Computed values

[r2SCAN] Ca3Hg2AsP3 [Cm]: density of electronic states g(E) within roughly 0.4 eV on either side of the Fermi level = 0.073 states/eV per atom, E_mix (ref. Ca3Hg2As4 and Ca3Hg2P4, both C2/m) = 8.939 meV/atom